Relaxed structures from a DFT study of Ta on Fe's site at the 1/2⟨111⟩ edge dislocation in Fe (Im-3m)

They can include metastable forms and reference structures, such as a clean host or a free molecule. Learned potentials proposed many of the starting structures, and made any amorphous part.

The defect in the dipole's cell (Fe413Ta, net moment 941.7 μB), relaxed in RPBE with the first 235 atoms held:
414
Lattice="28.8571 0 0 0.4601 24.302 -2.3368 0 0 7.0104" pbc="T T T"
Fe 10.342 15.411 -1.198
Fe 5.468 15.49 -1.177
Fe 7.91 15.481 -1.188
Fe 2.925 19.487 -1.174
Fe 5.448 19.534 -1.18
Fe 7.968 19.529 -1.183
Fe 10.491 19.472 -1.189
Fe 13.246 23.34 -1.177
Fe 2.821 23.474 -1.182
Fe 5.424 23.541 -1.181
Fe 8.023 23.536 -1.177
Fe 10.628 23.46 -1.176
Fe 2.915 5.142 -0.064
Fe 28.783 9.1 -0.054
Fe 2.311 9.251 -0.061
Fe 13.74 0.964 -0.013
Fe 0.549 1.071 -0.01
Fe 11.109 1.099 -0.01
Fe 3.186 1.189 -0.013
Fe 5.828 1.248 -0.012
Fe 8.47 1.211 -0.008
Fe 16.495 4.833 -0.001
Fe 19.018 4.776 -0.006
Fe 21.538 4.771 -0.01
Fe 24.061 4.819 -0.016
Fe 13.961 4.927 0.011
Fe 26.592 4.905 -0.027
Fe 0.289 5.014 -0.045
Fe 11.392 5.044 0.03
Fe 5.758 5.228 -0.026
Fe 8.711 5.183 0.043
Fe 14.227 9.005 0.023
Fe 11.831 9.144 0.037
Fe 9.452 9.302 0.034
Fe 4.689 9.391 -0.038
Fe 7.072 9.419 0.002
Fe 11.911 13.28 -0.021
Fe 4.665 13.447 -0.009
Fe 9.506 13.398 -0.017
Fe 7.088 13.461 -0.014
Fe 12.044 17.389 -0.044
Fe 4.634 17.507 -0.006
Fe 7.11 17.518 -0.016
Fe 9.582 17.476 -0.026
Fe 12.287 21.405 -0.013
Fe 4.582 21.529 -0.014
Fe 7.143 21.545 -0.011
Fe 9.708 21.5 -0.01
Fe 3.989 7.301 1.024
Fe 23.175 6.814 1.149
Fe 25.643 6.891 1.134
Fe 28.095 6.998 1.107
Fe 1.65 7.131 1.064
Fe 1.472 11.263 1.141
Fe 3.871 11.389 1.146
Fe 11.15 15.378 1.134
Fe 8.722 15.464 1.146
Fe 11.333 19.443 1.145
Fe 18.134 2.784 1.157
Fe 20.696 2.759 1.159
Fe 23.259 2.795 1.161
Fe 15.561 2.864 1.159
Fe 25.834 2.881 1.157
Fe 12.964 2.98 1.162
Fe 28.434 2.996 1.153
Fe 2.218 3.128 1.152
Fe 10.323 3.118 1.163
Fe 4.911 3.227 1.159
Fe 7.631 3.224 1.157
Fe 18.226 6.809 1.169
Fe 20.7 6.785 1.16
Fe 15.76 6.883 1.184
Fe 13.311 6.99 1.209
Fe 6.277 7.383 1.156
Fe 13.477 11.117 1.171
Fe 11.085 11.263 1.173
Fe 6.279 11.443 1.156
Fe 8.687 11.389 1.167
Fe 3.842 15.461 1.167
Fe 6.282 15.494 1.156
Fe 3.766 19.508 1.161
Fe 6.288 19.538 1.156
Fe 8.808 19.515 1.152
Fe 14.122 23.295 1.16
Fe 1.079 23.402 1.155
Fe 11.499 23.423 1.161
Fe 3.69 23.502 1.155
Fe 6.29 23.548 1.157
Fe 8.89 23.518 1.16
Fe 10.902 7.126 1.251
Fe 8.564 7.299 1.29
Fe 14.614 0.921 2.323
Fe 27.654 0.986 2.328
Fe 1.427 1.114 2.326
Fe 11.988 1.054 2.325
Fe 4.066 1.218 2.324
Fe 6.708 1.246 2.328
Fe 9.35 1.18 2.329
Fe 17.337 4.809 2.334
Fe 19.858 4.768 2.329
Fe 22.378 4.782 2.325
Fe 24.903 4.844 2.318
Fe 14.808 4.893 2.343
Fe 27.439 4.939 2.305
Fe 1.152 5.053 2.284
Fe 3.833 5.187 2.271
Fe 6.786 5.226 2.34
Fe 0.723 9.148 2.278
Fe 3.103 9.303 2.28
Fe 5.483 9.419 2.311
Fe 12.71 13.235 2.315
Fe 3.054 13.396 2.331
Fe 7.895 13.448 2.322
Fe 10.309 13.363 2.319
Fe 5.472 13.461 2.327
Fe 5.46 17.516 2.328
Fe 7.935 17.51 2.319
Fe 10.404 17.451 2.306
Fe 13.153 21.365 2.323
Fe 2.87 21.486 2.324
Fe 5.436 21.541 2.324
Fe 7.997 21.536 2.327
Fe 10.565 21.472 2.327
Fe 12.255 5.003 2.36
Fe 9.629 5.136 2.378
Fe 15.03 8.964 2.354
Fe 12.627 9.095 2.37
Fe 10.243 9.249 2.376
Fe 7.866 9.39 2.351
Fe 28.905 7.039 3.431
Fe 2.44 7.182 3.382
Fe 4.756 7.35 3.377
Fe 16.42 2.832 3.494
Fe 18.988 2.769 3.494
Fe 21.55 2.764 3.497
Fe 24.116 2.819 3.496
Fe 13.833 2.939 3.498
Fe 26.697 2.917 3.492
Fe 0.451 3.039 3.488
Fe 11.209 3.071 3.5
Fe 3.111 3.171 3.49
Fe 5.817 3.244 3.495
Fe 8.532 3.199 3.496
Fe 19.05 6.795 3.502
Fe 21.525 6.789 3.493
Fe 23.999 6.835 3.481
Fe 16.581 6.854 3.515
Fe 26.463 6.924 3.462
Fe 14.125 6.951 3.536
Fe 11.882 11.214 3.51
Fe 2.27 11.309 3.478
Fe 4.673 11.418 3.485
Fe 7.082 11.437 3.497
Fe 9.487 11.352 3.507
Fe 11.955 15.34 3.467
Fe 9.533 15.44 3.479
Fe 4.654 15.479 3.5
Fe 7.096 15.491 3.49
Fe 12.178 19.412 3.478
Fe 4.607 19.524 3.496
Fe 7.127 19.537 3.492
Fe 9.649 19.496 3.487
Fe 1.951 23.44 3.492
Fe 12.372 23.383 3.498
Fe 4.557 23.525 3.493
Fe 7.157 23.547 3.496
Fe 9.758 23.492 3.498
Fe 11.698 7.077 3.571
Fe 9.333 7.237 3.621
Fe 7.034 7.377 3.561
Fe 28.29 4.976 4.635
Fe 2.024 5.096 4.615
Fe 4.773 5.219 4.62
Fe 1.518 9.198 4.612
Fe 3.895 9.351 4.624
Fe 11.225 17.422 4.637
Fe 15.487 0.881 4.66
Fe 12.864 1.009 4.661
Fe 28.53 1.028 4.664
Fe 10.23 1.141 4.664
Fe 2.307 1.154 4.661
Fe 4.947 1.239 4.66
Fe 7.589 1.234 4.666
Fe 18.177 4.79 4.668
Fe 20.698 4.767 4.664
Fe 23.219 4.798 4.66
Fe 15.652 4.861 4.676
Fe 25.747 4.873 4.651
Fe 13.11 4.964 4.69
Fe 10.52 5.088 4.71
Fe 7.771 5.216 4.704
Fe 15.835 8.926 4.686
Fe 13.426 9.048 4.701
Fe 11.036 9.196 4.713
Fe 6.278 9.429 4.661
Fe 8.66 9.35 4.698
Fe 11.11 13.323 4.654
Fe 3.859 13.425 4.666
Fe 8.701 13.426 4.658
Fe 6.28 13.466 4.662
Fe 3.81 17.491 4.672
Fe 6.285 17.52 4.662
Fe 8.759 17.496 4.652
Fe 11.425 21.441 4.663
Fe 3.726 21.51 4.661
Fe 6.29 21.546 4.662
Fe 8.852 21.521 4.665
Fe 3.219 7.24 5.703
Fe 17.278 2.805 5.83
Fe 19.842 2.76 5.832
Fe 22.404 2.776 5.834
Fe 24.974 2.848 5.832
Fe 14.699 2.899 5.833
Fe 12.089 3.024 5.836
Fe 27.563 2.955 5.827
Fe 1.332 3.083 5.825
Fe 4.009 3.205 5.829
Fe 6.725 3.243 5.831
Fe 9.43 3.163 5.835
Fe 17.403 6.829 5.847
Fe 19.875 6.787 5.836
Fe 22.351 6.799 5.826
Fe 24.822 6.861 5.813
Fe 27.28 6.96 5.791
Fe 0.853 7.084 5.754
Fe 5.519 7.377 5.761
Fe 12.679 11.165 5.846
Fe 10.287 11.309 5.845
Fe 3.07 11.352 5.816
Fe 5.476 11.437 5.826
Fe 7.885 11.418 5.837
Fe 14.941 6.915 5.864
Fe 12.502 7.032 5.894
Fe 10.112 7.178 5.942
Fe 7.797 7.349 5.946
Fe 19.89 14.867 -1.171
Fe 17.508 14.974 -1.209
Fe 15.135 15.146 -1.223
Fe 0.607 15.336 -1.151
Fe 12.749 15.296 -1.212
Fe 3.031 15.436 -1.166
Fe 18.35 19.108 -1.205
Fe 21.346 19.103 -1.171
Fe 15.61 19.254 -1.216
Fe 0.405 19.401 -1.158
Fe 13.028 19.38 -1.201
Fe 18.527 23.092 -1.18
Fe 21.175 23.069 -1.18
Fe 15.884 23.2 -1.179
Fe 23.827 23.154 -1.193
Fe 26.456 23.249 -1.182
Fe 29.072 23.366 -1.18
Fe 22.28 14.927 -1.137
Fe 24.664 15.07 -1.123
Fe 27.055 15.211 -1.132
Fe 24.13 19.196 -1.12
Fe 26.723 19.299 -1.137
Fe 19.12 16.927 -0.08
Fe 16.822 17.101 -0.133
Fe 14.461 17.268 -0.08
Fe 16.361 0.841 -0.015
Fe 18.966 0.768 -0.013
Fe 21.566 0.773 -0.012
Fe 24.175 0.845 -0.014
Fe 26.787 0.95 -0.011
Fe 19.076 8.818 0.002
Fe 21.519 8.813 -0.01
Fe 16.642 8.886 0.011
Fe 23.955 8.869 -0.021
Fe 26.379 8.971 -0.036
Fe 19.095 12.868 -0.004
Fe 21.506 12.869 0.006
Fe 16.69 12.975 -0.017
Fe 23.914 12.955 0.006
Fe 14.3 13.13 -0.023
Fe 26.309 13.096 0.009
Fe 28.704 13.234 0.002
Fe 2.25 13.36 -0.005
Fe 21.401 16.96 0.034
Fe 28.569 17.346 0.034
Fe 2.168 17.443 0.008
Fe 17.587 21.133 -0.009
Fe 20.31 21.066 -0.013
Fe 23.038 21.163 -0.031
Fe 25.691 21.244 0
Fe 14.911 21.274 -0.012
Fe 28.296 21.356 -0.002
Fe 2.017 21.459 -0.01
Fe 23.752 17.094 0.114
Fe 26.136 17.23 0.07
Fe 27.935 11.121 1.146
Fe 18.295 14.921 1.138
Fe 15.924 15.089 1.115
Fe 13.545 15.251 1.119
Fe 16.499 19.204 1.114
Fe 22.331 19.216 1.128
Fe 13.879 19.342 1.13
Fe 20.706 10.834 1.166
Fe 18.282 10.865 1.17
Fe 23.126 10.882 1.16
Fe 15.873 10.971 1.171
Fe 25.536 10.989 1.154
Fe 20.686 14.878 1.17
Fe 23.084 14.951 1.194
Fe 25.463 15.116 1.212
Fe 27.859 15.252 1.198
Fe 1.414 15.372 1.18
Fe 19.375 19.069 1.151
Fe 24.998 19.225 1.215
Fe 27.572 19.335 1.19
Fe 1.248 19.433 1.172
Fe 19.412 23.067 1.156
Fe 22.055 23.084 1.158
Fe 16.766 23.156 1.156
Fe 24.701 23.175 1.15
Fe 27.327 23.286 1.157
Fe 17.553 17.041 2.199
Fe 15.235 17.218 2.244
Fe 17.23 0.811 2.323
Fe 19.832 0.76 2.325
Fe 22.434 0.79 2.326
Fe 25.044 0.877 2.324
Fe 19.89 8.81 2.334
Fe 22.332 8.826 2.323
Fe 17.452 8.858 2.345
Fe 24.765 8.9 2.311
Fe 27.182 9.011 2.295
Fe 17.49 12.931 2.324
Fe 19.897 12.856 2.334
Fe 22.308 12.89 2.343
Fe 15.096 13.076 2.315
Fe 27.106 13.143 2.345
Fe 0.647 13.279 2.337
Fe 19.79 16.878 2.329
Fe 12.845 17.354 2.283
Fe 2.99 17.469 2.34
Fe 18.49 21.089 2.325
Fe 21.21 21.071 2.327
Fe 15.796 21.224 2.324
Fe 23.922 21.174 2.328
Fe 26.562 21.281 2.338
Fe 29.157 21.391 2.333
Fe 24.711 13.007 2.35
Ta 22.154 17.068 2.447
Fe 24.594 17.135 2.443
Fe 26.963 17.271 2.393
Fe 0.538 17.381 2.36
Fe 19.09 10.845 3.506
Fe 21.514 10.841 3.5
Fe 16.674 10.93 3.507
Fe 23.931 10.914 3.494
Fe 26.336 11.031 3.488
Fe 14.273 11.064 3.509
Fe 28.733 11.168 3.48
Fe 19.089 14.881 3.494
Fe 21.474 14.86 3.541
Fe 16.713 15.028 3.458
Fe 14.342 15.198 3.454
Fe 26.259 15.164 3.549
Fe 28.661 15.296 3.529
Fe 2.223 15.406 3.513
Fe 20.272 19.086 3.529
Fe 17.398 19.154 3.457
Fe 14.739 19.301 3.463
Fe 25.873 19.267 3.547
Fe 28.419 19.367 3.521
Fe 2.089 19.461 3.505
Fe 17.648 23.116 3.49
Fe 20.293 23.063 3.493
Fe 22.94 23.11 3.49
Fe 15.005 23.246 3.495
Fe 25.579 23.211 3.49
Fe 28.2 23.326 3.494
Fe 23.869 15.023 3.554
Fe 23.259 19.198 3.566
Fe 25.573 8.933 4.643
Fe 27.984 9.054 4.626
Fe 18.355 16.976 4.557
Fe 16.041 17.164 4.561
Fe 13.655 17.313 4.61
Fe 18.098 0.784 4.659
Fe 20.699 0.761 4.662
Fe 23.304 0.813 4.662
Fe 25.914 0.912 4.662
Fe 18.263 8.834 4.678
Fe 20.704 8.807 4.667
Fe 23.145 8.845 4.656
Fe 20.697 12.844 4.681
Fe 18.288 12.891 4.667
Fe 23.11 12.923 4.683
Fe 15.891 13.024 4.655
Fe 25.508 13.051 4.685
Fe 13.503 13.181 4.651
Fe 27.904 13.189 4.679
Fe 1.448 13.321 4.671
Fe 20.633 16.906 4.732
Fe 27.755 17.308 4.72
Fe 1.346 17.413 4.69
Fe 19.388 21.083 4.669
Fe 22.118 21.108 4.654
Fe 16.686 21.176 4.664
Fe 24.811 21.211 4.674
Fe 14.032 21.322 4.661
Fe 27.433 21.32 4.674
Fe 1.16 21.426 4.666
Fe 22.974 17.054 4.848
Fe 25.334 17.189 4.762
Fe 19.895 10.829 5.844
Fe 17.476 10.892 5.845
Fe 22.32 10.858 5.836
Fe 24.736 10.944 5.827
Fe 15.071 11.015 5.845
Fe 27.137 11.075 5.822
Fe 0.674 11.216 5.816

The defect in the dipole's cell (Fe413Ta, net moment 942.1 μB), relaxed in RPBE with the first 234 atoms held:
414
Lattice="28.8571 0 0 0.4601 24.302 -2.3368 0 0 7.0104" pbc="T T T"
Fe 3.03 15.437 -1.166
Fe 10.342 15.411 -1.198
Fe 5.468 15.49 -1.177
Fe 7.91 15.481 -1.188
Fe 2.925 19.487 -1.174
Fe 5.448 19.534 -1.18
Fe 7.968 19.529 -1.183
Fe 10.491 19.472 -1.189
Fe 26.437 23.235 -1.18
Fe 13.246 23.34 -1.177
Fe 29.063 23.362 -1.181
Fe 2.821 23.474 -1.182
Fe 5.424 23.541 -1.181
Fe 8.023 23.536 -1.177
Fe 10.628 23.46 -1.176
Fe 2.915 5.142 -0.064
Fe 28.783 9.1 -0.054
Fe 2.311 9.251 -0.061
Fe 16.358 0.844 -0.014
Fe 18.963 0.768 -0.012
Fe 21.562 0.764 -0.009
Fe 24.165 0.832 -0.008
Fe 26.78 0.944 -0.008
Fe 13.74 0.964 -0.013
Fe 0.549 1.071 -0.01
Fe 11.109 1.099 -0.01
Fe 3.186 1.189 -0.013
Fe 5.828 1.248 -0.012
Fe 8.47 1.211 -0.008
Fe 16.495 4.833 -0.001
Fe 19.018 4.776 -0.006
Fe 21.538 4.771 -0.01
Fe 24.061 4.819 -0.016
Fe 13.961 4.927 0.011
Fe 26.592 4.905 -0.027
Fe 0.289 5.014 -0.045
Fe 11.392 5.044 0.03
Fe 5.758 5.228 -0.026
Fe 8.711 5.183 0.043
Fe 11.831 9.144 0.037
Fe 9.452 9.302 0.034
Fe 4.689 9.391 -0.038
Fe 7.072 9.419 0.002
Fe 2.25 13.361 -0.005
Fe 4.665 13.447 -0.009
Fe 9.506 13.398 -0.017
Fe 7.088 13.461 -0.014
Fe 2.163 17.444 0.007
Fe 4.634 17.507 -0.006
Fe 7.11 17.518 -0.016
Fe 9.582 17.476 -0.026
Fe 28.28 21.35 -0.007
Fe 12.287 21.405 -0.013
Fe 2.012 21.458 -0.012
Fe 4.582 21.529 -0.014
Fe 7.143 21.545 -0.011
Fe 9.708 21.5 -0.01
Fe 3.989 7.301 1.024
Fe 28.095 6.998 1.107
Fe 1.65 7.131 1.064
Fe 1.472 11.263 1.141
Fe 3.871 11.389 1.146
Fe 8.722 15.464 1.146
Fe 11.333 19.443 1.145
Fe 18.134 2.784 1.157
Fe 20.696 2.759 1.159
Fe 23.259 2.795 1.161
Fe 15.561 2.864 1.159
Fe 25.834 2.881 1.157
Fe 12.964 2.98 1.162
Fe 28.434 2.996 1.153
Fe 2.218 3.128 1.152
Fe 10.323 3.118 1.163
Fe 4.911 3.227 1.159
Fe 7.631 3.224 1.157
Fe 13.311 6.99 1.209
Fe 6.277 7.383 1.156
Fe 11.085 11.263 1.173
Fe 6.279 11.443 1.156
Fe 8.687 11.389 1.167
Fe 3.842 15.461 1.167
Fe 6.282 15.494 1.156
Fe 1.239 19.433 1.169
Fe 3.766 19.508 1.161
Fe 6.288 19.538 1.156
Fe 8.808 19.515 1.152
Fe 14.122 23.295 1.16
Fe 27.313 23.277 1.156
Fe 1.079 23.402 1.155
Fe 11.499 23.423 1.161
Fe 3.69 23.502 1.155
Fe 6.29 23.548 1.157
Fe 8.89 23.518 1.16
Fe 10.902 7.126 1.251
Fe 8.564 7.299 1.29
Fe 17.228 0.813 2.323
Fe 19.829 0.758 2.326
Fe 22.429 0.78 2.329
Fe 14.614 0.921 2.323
Fe 25.035 0.866 2.329
Fe 27.654 0.986 2.328
Fe 1.427 1.114 2.326
Fe 11.988 1.054 2.325
Fe 4.066 1.218 2.324
Fe 6.708 1.246 2.328
Fe 9.35 1.18 2.329
Fe 17.337 4.809 2.334
Fe 19.858 4.768 2.329
Fe 22.378 4.782 2.325
Fe 24.903 4.844 2.318
Fe 14.808 4.893 2.343
Fe 27.439 4.939 2.305
Fe 1.152 5.053 2.284
Fe 3.833 5.187 2.271
Fe 6.786 5.226 2.34
Fe 0.723 9.148 2.278
Fe 3.103 9.303 2.28
Fe 5.483 9.419 2.311
Fe 3.054 13.396 2.331
Fe 7.895 13.448 2.322
Fe 10.309 13.363 2.319
Fe 5.472 13.461 2.327
Fe 2.986 17.47 2.34
Fe 5.46 17.516 2.328
Fe 7.935 17.51 2.319
Fe 10.404 17.451 2.306
Fe 13.153 21.365 2.323
Fe 29.146 21.389 2.329
Fe 2.87 21.486 2.324
Fe 5.436 21.541 2.324
Fe 7.997 21.536 2.327
Fe 10.565 21.472 2.327
Fe 12.255 5.003 2.36
Fe 9.629 5.136 2.378
Fe 12.627 9.095 2.37
Fe 10.243 9.249 2.376
Fe 7.866 9.39 2.351
Fe 28.905 7.039 3.431
Fe 2.44 7.182 3.382
Fe 4.756 7.35 3.377
Fe 16.42 2.832 3.494
Fe 18.988 2.769 3.494
Fe 21.55 2.764 3.497
Fe 24.116 2.819 3.496
Fe 13.833 2.939 3.498
Fe 26.697 2.917 3.492
Fe 0.451 3.039 3.488
Fe 11.209 3.071 3.5
Fe 3.111 3.171 3.49
Fe 5.817 3.244 3.495
Fe 8.532 3.199 3.496
Fe 14.125 6.951 3.536
Fe 2.27 11.309 3.478
Fe 4.673 11.418 3.485
Fe 7.082 11.437 3.497
Fe 9.487 11.352 3.507
Fe 2.22 15.408 3.512
Fe 9.533 15.44 3.479
Fe 4.654 15.479 3.5
Fe 7.096 15.491 3.49
Fe 2.083 19.462 3.503
Fe 4.607 19.524 3.496
Fe 7.127 19.537 3.492
Fe 9.649 19.496 3.487
Fe 14.999 23.25 3.496
Fe 28.189 23.32 3.493
Fe 1.951 23.44 3.492
Fe 12.372 23.383 3.498
Fe 4.557 23.525 3.493
Fe 7.157 23.547 3.496
Fe 9.758 23.492 3.498
Fe 11.698 7.077 3.571
Fe 9.333 7.237 3.621
Fe 7.034 7.377 3.561
Fe 28.29 4.976 4.635
Fe 2.024 5.096 4.615
Fe 4.773 5.219 4.62
Fe 1.518 9.198 4.612
Fe 3.895 9.351 4.624
Fe 18.096 0.787 4.66
Fe 20.696 0.757 4.663
Fe 23.297 0.803 4.665
Fe 15.487 0.881 4.66
Fe 25.907 0.903 4.666
Fe 12.864 1.009 4.661
Fe 28.53 1.028 4.664
Fe 10.23 1.141 4.664
Fe 2.307 1.154 4.661
Fe 4.947 1.239 4.66
Fe 7.589 1.234 4.666
Fe 18.177 4.79 4.668
Fe 20.698 4.767 4.664
Fe 23.219 4.798 4.66
Fe 15.652 4.861 4.676
Fe 25.747 4.873 4.651
Fe 13.11 4.964 4.69
Fe 10.52 5.088 4.71
Fe 7.771 5.216 4.704
Fe 11.036 9.196 4.713
Fe 6.278 9.429 4.661
Fe 8.66 9.35 4.698
Fe 3.859 13.425 4.666
Fe 8.701 13.426 4.658
Fe 6.28 13.466 4.662
Fe 3.81 17.491 4.672
Fe 6.285 17.52 4.662
Fe 8.759 17.496 4.652
Fe 1.152 21.425 4.664
Fe 11.425 21.441 4.663
Fe 3.726 21.51 4.661
Fe 6.29 21.546 4.662
Fe 8.852 21.521 4.665
Fe 3.219 7.24 5.703
Fe 17.278 2.805 5.83
Fe 19.842 2.76 5.832
Fe 22.404 2.776 5.834
Fe 24.974 2.848 5.832
Fe 14.699 2.899 5.833
Fe 12.089 3.024 5.836
Fe 27.563 2.955 5.827
Fe 1.332 3.083 5.825
Fe 4.009 3.205 5.829
Fe 6.725 3.243 5.831
Fe 9.43 3.163 5.835
Fe 27.28 6.96 5.791
Fe 0.853 7.084 5.754
Fe 5.519 7.377 5.761
Fe 10.287 11.309 5.845
Fe 3.07 11.352 5.816
Fe 5.476 11.437 5.826
Fe 7.885 11.418 5.837
Fe 12.502 7.032 5.894
Fe 10.112 7.178 5.942
Fe 7.797 7.349 5.946
Fe 19.888 14.892 -1.248
Fe 17.514 15.002 -1.235
Fe 15.138 15.159 -1.236
Fe 0.614 15.337 -1.151
Fe 12.749 15.299 -1.217
Fe 18.275 19.134 -1.237
Fe 21.219 19.127 -1.168
Fe 15.591 19.261 -1.226
Fe 0.396 19.402 -1.162
Fe 13.023 19.378 -1.203
Fe 18.513 23.1 -1.18
Fe 21.16 23.066 -1.179
Fe 23.803 23.121 -1.178
Fe 15.875 23.207 -1.179
Fe 22.314 14.92 -1.139
Fe 24.689 15.054 -1.119
Fe 27.072 15.206 -1.128
Fe 24.069 19.168 -1.117
Fe 26.7 19.295 -1.141
Fe 19.178 16.977 -0.129
Fe 16.858 17.127 -0.133
Fe 14.471 17.272 -0.081
Fe 19.074 8.814 0
Fe 21.518 8.802 -0.013
Fe 16.64 8.886 0.01
Fe 23.957 8.861 -0.024
Fe 14.225 9.002 0.022
Fe 26.38 8.966 -0.036
Fe 21.528 12.811 -0.029
Fe 19.089 12.871 -0.025
Fe 23.927 12.946 0.008
Fe 16.686 12.988 -0.031
Fe 14.296 13.136 -0.029
Fe 26.322 13.086 0.01
Fe 28.711 13.232 0.003
Fe 11.905 13.279 -0.023
Fe 21.489 17.017 0.03
Fe 28.57 17.348 0.033
Fe 12.037 17.39 -0.047
Fe 17.553 21.149 -0.015
Fe 20.259 21.087 -0.008
Fe 22.981 21.114 -0.009
Fe 25.657 21.225 -0.002
Fe 14.896 21.28 -0.018
Fe 23.787 17.067 0.128
Fe 26.148 17.225 0.074
Fe 23.177 6.81 1.149
Fe 25.645 6.888 1.133
Fe 27.938 11.117 1.147
Fe 18.245 14.958 1.106
Fe 15.905 15.109 1.1
Fe 13.533 15.256 1.115
Fe 11.142 15.378 1.133
Fe 19.217 19.119 1.111
Fe 16.465 19.218 1.105
Fe 13.873 19.342 1.127
Fe 18.225 6.805 1.17
Fe 20.7 6.779 1.16
Fe 15.759 6.88 1.185
Fe 20.705 10.819 1.16
Fe 18.279 10.867 1.162
Fe 23.131 10.87 1.158
Fe 15.87 10.975 1.165
Fe 25.541 10.979 1.153
Fe 13.474 11.114 1.17
Ta 20.706 14.893 1.161
Fe 23.166 14.961 1.213
Fe 25.509 15.109 1.218
Fe 27.883 15.253 1.2
Fe 1.419 15.374 1.181
Fe 22.218 19.117 1.209
Fe 24.964 19.213 1.213
Fe 27.556 19.332 1.189
Fe 19.395 23.079 1.157
Fe 22.042 23.076 1.159
Fe 16.755 23.165 1.157
Fe 24.682 23.154 1.159
Fe 17.627 17.066 2.19
Fe 15.27 17.229 2.242
Fe 19.888 8.801 2.332
Fe 22.333 8.817 2.32
Fe 17.45 8.857 2.343
Fe 24.768 8.892 2.309
Fe 27.184 9.008 2.295
Fe 17.485 12.943 2.312
Fe 22.322 12.874 2.345
Fe 24.726 12.991 2.35
Fe 15.091 13.084 2.308
Fe 27.118 13.137 2.346
Fe 12.704 13.232 2.312
Fe 0.654 13.278 2.338
Fe 19.924 17.017 2.296
Fe 12.852 17.355 2.282
Fe 18.452 21.119 2.326
Fe 21.174 21.086 2.324
Fe 23.881 21.143 2.332
Fe 15.776 21.235 2.319
Fe 26.537 21.268 2.334
Fe 15.028 8.96 2.354
Fe 19.883 12.809 2.35
Fe 26.948 17.267 2.396
Fe 0.529 17.383 2.361
Fe 22.234 16.977 2.451
Fe 24.558 17.126 2.45
Fe 16.724 15.053 3.438
Fe 14.343 15.208 3.445
Fe 17.363 19.171 3.435
Fe 16.579 6.849 3.516
Fe 19.049 6.789 3.503
Fe 21.526 6.783 3.493
Fe 24.001 6.831 3.481
Fe 26.464 6.922 3.463
Fe 19.081 10.83 3.508
Fe 21.514 10.829 3.495
Fe 16.668 10.933 3.503
Fe 23.935 10.901 3.493
Fe 26.341 11.023 3.488
Fe 14.27 11.066 3.506
Fe 11.88 11.213 3.51
Fe 28.735 11.166 3.481
Fe 19.1 14.918 3.462
Fe 11.947 15.34 3.465
Fe 28.668 15.296 3.532
Fe 20.219 19.127 3.489
Fe 14.728 19.304 3.457
Fe 25.838 19.254 3.543
Fe 12.176 19.413 3.477
Fe 28.406 19.367 3.519
Fe 17.634 23.129 3.494
Fe 20.278 23.068 3.494
Fe 22.924 23.094 3.495
Fe 25.561 23.194 3.495
Fe 21.525 14.893 3.569
Fe 23.899 15.003 3.555
Fe 26.277 15.158 3.553
Fe 23.158 19.132 3.557
Fe 18.408 17.009 4.529
Fe 23.149 8.829 4.649
Fe 25.576 8.927 4.642
Fe 27.986 9.052 4.626
Fe 15.891 13.037 4.643
Fe 13.501 13.185 4.647
Fe 16.071 17.178 4.559
Fe 13.665 17.315 4.607
Fe 11.221 17.422 4.636
Fe 18.258 8.825 4.68
Fe 20.703 8.799 4.665
Fe 15.832 8.921 4.687
Fe 13.424 9.046 4.701
Fe 20.706 12.848 4.665
Fe 18.29 12.907 4.65
Fe 23.122 12.909 4.68
Fe 25.521 13.039 4.686
Fe 27.913 13.185 4.68
Fe 1.451 13.321 4.672
Fe 11.107 13.322 4.653
Fe 20.706 16.954 4.668
Fe 27.755 17.309 4.719
Fe 1.345 17.416 4.689
Fe 19.352 21.1 4.667
Fe 22.081 21.098 4.659
Fe 16.662 21.189 4.656
Fe 24.772 21.181 4.671
Fe 14.022 21.325 4.657
Fe 27.411 21.311 4.67
Fe 23.006 17.011 4.801
Fe 25.345 17.176 4.768
Fe 17.401 6.824 5.848
Fe 19.875 6.781 5.838
Fe 22.352 6.793 5.826
Fe 24.824 6.857 5.813
Fe 19.896 10.828 5.836
Fe 22.329 10.832 5.822
Fe 17.475 10.898 5.837
Fe 24.742 10.937 5.827
Fe 15.07 11.019 5.841
Fe 27.141 11.069 5.822
Fe 0.676 11.214 5.815
Fe 12.677 11.164 5.845
Fe 14.94 6.913 5.865
